Calculations on a (001) slab of Zr-Rh-Au compound Zr₂RhAu₆ (C2/m) (18.7 Å film) with OFR2 yield a density of electronic states g(E) within roughly 0.2 eV on either side of the Fermi level of 0.467 states/eV per atom.